{"formula": "Mg-Zr-Rh compound Mg₃ZrRh₄", "sg": "R3̄m", "xc": "DFT-HSE06", "computed E_gap [eV]": 0.00}
{"formula": "TaVGa", "sg": "Imma", "case": "-0.5% biaxial strain in the (100) plane", "xc": "DFT-HSE06", "computed E_gap [eV]": 0.00}
{"formula": "cesium rubidium hafnium chloride CsRbHfCl₆", "sg": "F4̄3m", "xc": "DD-r²SCANH", "computed E_gap [eV]": 7.43}
{"formula": "Pd-Zn compound PdZn₃", "sg": "P6₃/mmc", "xc": "r²SCAN+SOC", "computed E_gap [eV]": 0.00}
{"formula": "magnesium gadolinium oxide MgGd₃O", "sg": "R3̄m", "xc": "HISS", "computed E_gap [eV]": 0.00}
{"formula": "SnGeSi", "sg": "P3m1", "case": "+2% biaxial strain in the (0001) plane", "xc": "DFT-r2SCAN", "computed E_gap [eV]": 0.00}
{"formula": "La4RuAu", "sg": "Cmmm", "xc": "HSEsol", "computed E_gap [eV]": 0.00}
{"formula": "strontium iron oxide Sr₂Fe₃O₅", "sg": "Cmmm", "case": "on the lattice of Sr2Cu3O5", "xc": "DFT-HSE06", "remark": "doubtful: it relaxed to a cell whose proportions differ from the given one's by over 8%", "computed E_gap [eV]": 0.84}